Calculated properties

DFT-PBEsol gives FePt3Cd2 in P4/mmm, No. 123 a vt (polycrystal) of 2.032 km/s and a θD^el of 272.2 K.
DFT-r2SCAN gives MoNi4 in R-3m, No. 166 a vt (polycrystal) of 2.785 km/s and a θD^el of 410.0 K.
vdW-DF-C09 gives Al4AsSb3 in I-42m, No. 121 a vt (polycrystal) of 2.753 km/s and a θD^el of 300.7 K.
SevenNet-0+D3(BJ) (machine-learned potential) gives Cs3RbSe2 in Fmmm, No. 69 a vt (polycrystal) of 1.135 km/s and a θD^el of 104.7 K.
DFT-HSE06 gives KHSe in P21/m, No. 11 (remark: doubtful: it relaxed to a cell whose proportions differ from the given one's by over 8%) a vt (polycrystal) of 1.465 km/s and a θD^el of 163.7 K.
MACE-MPA-0 (machine-learned potential) gives LiSmS2 in Fd-3m a vt (polycrystal) of 2.169 km/s and a θD^el of 257.9 K.
DFT-r2SCAN gives Cs4MgCdSi2 in C2/m, No. 12 a vt (polycrystal) of 1.229 km/s and a θD^el of 118.3 K.
PET-MAD-S 1.6 (machine-learned potential) gives Cd3AlGa2Bi3Te3 in Cc a vt (polycrystal) of 1.745 km/s and a θD^el of 179.5 K.
MACE-MPA-0 (machine-learned potential) gives Zr3PtPdNiAl3 in P-62m, No. 189 a vt (polycrystal) of 2.362 km/s and a θD^el of 305.9 K.
DFT-PBEsol predicts that LaNi2TaO6 in R3, No. 146 has a vt (polycrystal) of 2.636 km/s and a θD^el of 391.3 K.
SevenNet-l3i5 (machine-learned potential) predicts that AgAlSTe in P1, No. 1 (P1 order with 58% unlike pairs) has a vt (polycrystal) of 1.786 km/s and a θD^el of 201.2 K.
BEEF-vdW predicts that Hf2Si in P-62m, No. 189 has a vt (polycrystal) of 2.789 km/s and a θD^el of 345.4 K.
DFT-r2SCAN predicts that Sc5HfMn4 in P4/mmm has a vt (polycrystal) of 2.664 km/s and a θD^el of 323.3 K.
PET-OMat-S (machine-learned potential) predicts that Au2Cu2SnBi in Cmmm has a vt (polycrystal) of 1.396 km/s and a θD^el of 173.8 K.
DFT-PBEsol gives WCo4 in I4/m, No. 87 a vt (polycrystal) of 3.162 km/s and a θD^el of 470.5 K.
DFT-PBEsol predicts that LiGa2PSe2 in I-4m2 has a vt (polycrystal) of 2.331 km/s and a θD^el of 277.1 K.
DFT-PBEsol gives Nb3Cu in Cmmm, No. 65 (on the lattice of V3Cu) a vt (polycrystal) of 3.454 km/s and a θD^el of 498.9 K.
DFT-PBEsol predicts that V2Fe2PtNi3 in I4mm (on the lattice of Mn2Fe2PtNi3) has a vt (polycrystal) of 3.299 km/s and a θD^el of 488.4 K.
DFT-r2SCAN predicts that Ga3Al2As2Sb3 in I-4m2, No. 119 has a vt (polycrystal) of 2.756 km/s and a θD^el of 305.6 K.
DFT-PBEsol gives CoNi2In3 in P-3m1 a vt (polycrystal) of 1.961 km/s and a θD^el of 268.2 K.
PET-MAD-S 1.6 (machine-learned potential) gives Ga4SnSb2Te in Fmm2 (Fmm2 order) a vt (polycrystal) of 2.180 km/s and a θD^el of 233.0 K.
DFT-PBEsol predicts that MgCd3Se3Te in Amm2, No. 38 has a vt (polycrystal) of 1.679 km/s and a θD^el of 182.8 K.
vdW-DF2 predicts that BiSbTe in Pnma, No. 62 has a vt (polycrystal) of 1.168 km/s and a θD^el of 113.1 K.
DFT-r2SCAN gives Li2InGaSe4 in I-42m, No. 121 a vt (polycrystal) of 1.677 km/s and a θD^el of 189.5 K.
PET-OMAD-S (machine-learned potential) predicts that CuCd2ScTe4 in Aem2, No. 39 has a vt (polycrystal) of 1.417 km/s and a θD^el of 150.5 K.
DFT-r2SCAN gives Fe3PdNi12 in P4/mmm a vt (polycrystal) of 3.282 km/s and a θD^el of 489.6 K.
DFT-r2SCAN gives Ba2AlSiP in P21/m, No. 11 a vt (polycrystal) of 2.047 km/s and a θD^el of 212.7 K.
DFT-r2SCAN gives CsAlSe2 in C2/c, No. 15 a vt (polycrystal) of 1.395 km/s and a θD^el of 141.8 K.
SevenNet-l3i5 (machine-learned potential) predicts that LiNaBi2Te4 in Imma, No. 74 (Imma order with 62% unlike pairs) has a vt (polycrystal) of 1.502 km/s and a θD^el of 158.3 K.
DFT-PBEsol predicts that ZrFeNi6 in P4/mmm, No. 123 has a vt (polycrystal) of 3.183 km/s and a θD^el of 467.5 K.
PET-MAD-S 1.6 (machine-learned potential) predicts that AgSn2Sb in Imma has a vt (polycrystal) of 1.509 km/s and a θD^el of 170.2 K.
PET-OMAD-S (machine-learned potential) gives Ag2CdSiSeTe3 in Aem2, No. 39 (Cm order with 42% unlike pairs) a vt (polycrystal) of 1.582 km/s and a θD^el of 172.2 K.